DFT results

Task: estimate the DD-PBE0 on HSE06 geometries result for a pair made of a nitrogen self-interstitial and a nitrogen self-interstitial (N_i–N_i) in wurtzite GaN (P6_3mc) (charge +1, spin 1/2, about C1 symmetry, nucleus: Ga with 4 N at 1.85 to 2.01 Å and 2 Ga at 2.72 to 2.73 Å, 1.85 Å from the atom with the most spin) (remark: the isotropic part lacks core polarization).
Answer: A_iso(⁶⁹Ga) 50.9 MHz and axial hyperfine coupling constant b of ⁶⁹Ga (with A∥ = a + 2b) 3.78 MHz

Task: estimate the HSE06 result for a nitrogen-on-oxygen substitution (NO) in β-Ga2O3 (charge +2, spin 1/2, on the O site with 3 Ga at a mean 1.91 Å, about C1 symmetry, nucleus: Ga with 5 O at 1.90 to 2.00 Å, 2.98 Å from the atom with the most spin) (remark: the isotropic part lacks core polarization).
Answer: A_iso(⁶⁹Ga) -11.3 MHz and axial hyperfine coupling constant b of ⁶⁹Ga (with A∥ = a + 2b) 1.42 MHz

Task: estimate the DD-PBE0 on HSE06 geometries result for a pair made of a vacant indium site and a hydrogen interstitial defect (Vac_In–H_i) in monoclinic InGaZnO4 (P2/m) (Ga and Zn ordered in rows, charge -1, spin 1/2, on the In site with 6 O at a mean 2.19 Å, about Cs symmetry, nucleus: Ga with 5 O at 1.87 to 2.20 Å, 4.63 Å from the atom with the most spin, mean of 2 alike) (remark: the isotropic part lacks core polarization).
Answer: A_iso(⁶⁹Ga) -2.84 MHz and axial hyperfine coupling constant b of ⁶⁹Ga (with A∥ = a + 2b) 0.28 MHz